DFT results

1. SiClF$_3$* ⟶ SiClF$_2$* + F* at the Ni-terminated (100) facet of δ-phase Ni$_2$Si (lattice constants b < a < c): rev-vdW-DF2 (remark: DFT didn't follow the whole path) Si-F distance in the transition state (breaking bond) 1.78 Å, magnitude of the transition state's imaginary frequency (rigid slab) 86 cm-1, net Bader charge on the adsorbate in the transition state -0.51 e, zero-point correction to the forward barrier -0.05 eV
2. AlHF on W(110): rev-vdW-DF2 net Bader charge on the adsorbate 0.15 e, work function change on adsorption (one adsorbate per 1.14 nm²) 0.47 eV, highest harmonic wavenumber of the adsorbate 1575 cm-1
3. hydroxylated monoclinic HfO2(-111), with 2.3 terminal OH and 2.3 bridging OH per nm², band of the O-H stretch of OH bonded to two Hf (one mode per cell) at the reacting site after the step OH* + EtSH → SEt* + H2O, 1.3 nm² cell: PBEsol (remark: not checked against measurements; the product may have lower forms) infrared intensity (per cell, field normal to the surface) 9.4 km/mol
4. fluorinated w-ZnO(10$\bar{1}$0) (11.9 F/nm²), reaction Zn(OH)* + F* → Zn vacancy + ZnF(OH)(g) at a top Zn atom (originally bonded to 4 F and 1 O), lateral cell area of 1.34 nm²: r2SCAN+rVV10 (remark: not checked against measurements; the surface is metastable, as it has a lower form) desorption energy of the etch product 3.04 eV
5. gas-phase reaction Hf(CH3)2Cp2 + Si(OH)(CH3)(OSiH3)2 → Hf(OSi(CH3)(OSiH3)2)(CH3)Cp2 + CH4, second reactant: a molecular model of a silanol beside a methyl; surface modeled: a low-k organosilicate: ωB97M-V//ωB97X-D3(BJ) (remark: not checked against measurements) reaction enthalpy at 298 K -206.7 kJ/mol, Gibbs energy of reaction at 100 °C and 1 bar -177.3 kJ/mol, Gibbs energy of reaction at 200 °C and 1 bar -168.5 kJ/mol, Gibbs energy of reaction at 300 °C and 1 bar -159.3 kJ/mol, Gibbs energy of reaction at 400 °C and 1 bar -149.9 kJ/mol
6. Si(110) surface with all other surface sites capped by H, reaction Al(CH3)3(g) → Al(CH3)2* + CH3* (dissociative adsorption) at two bonded surface atoms (bare Si and bare Si), 1.25 nm² slab cell: r2SCAN+rVV10 zero-point correction to the adsorption energy before reaction 0.00 eV, zero-point correction to the reaction energy (from the separated reactants to the product) 0.07 eV
7. amorphous InGaZnO4, O atom (neighbours Ga at 1.89 Å (which has 4 O), Ga at 1.91 Å (5 O), Zn at 2.02 Å (4 O); 2.48 Å from the defect) at interstitial H (charge -1; as H on metal; nearest metals Zn at 1.6 Å, Ga at 1.7 Å, Zn at 3.0 Å, Zn at 3.2 Å and Ga at 3.3 Å): r2SCAN ΔSCF (remark: not checked against measurements; a learned potential made the glass; usually not the lowest form at this charge; without the cell's charged background, about 0.2 eV higher per unit of positive charge) core-level O 1s binding-energy shift (relative to its element's mean in the defect-free film) -0.08 eV
8. amorphous SiO$_2$ with 4.1 OH/nm², reaction C5H9O2* + H2 → tBuCOOH + H* at a full inhibitor layer of pivalic acid (bound by tBuCOOH + OH* → C5H9O2* + H2O; 2.8 per nm²), lateral cell area: 1.45 nm²: r2SCAN+rVV10 (remark: one patch of a glass that a learned potential made; the slab has a lower form) H-O distance at the transition state (a bond that the reaction forms) 1.34 Å, H-Si distance at the transition state (a bond that the reaction forms) 1.74 Å, H-H distance at the transition state (a bond that the reaction breaks) 0.91 Å, O-Si distance at the transition state (a bond that the reaction breaks) 1.77 Å, lower bound on the transition state's imaginary frequency 749 cm-1, zero-point correction to the transition-state energy (relative to the separated reactants) 0.14 eV